DFT results

According to r2SCAN, Zn5Au3 [C2/m, no. 12] has a density of states at the Fermi energy including spin-orbit interaction of 0.15 per eV per atom. According to r2SCAN, Ru4InSn6 [I-42m] has a density of states at the Fermi energy including spin-orbit interaction of 0.56 per eV per atom. At the r2SCAN+U level, PbFeB2O6 [R-3, no. 148] shows a density of states at the Fermi energy including spin-orbit interaction of 0.06 per eV per atom. According to r2SCAN+rVV10, HfSc5Sb6 [C2/m, no. 12] has a density of states at the Fermi energy including spin-orbit interaction of 0.24 per eV per atom.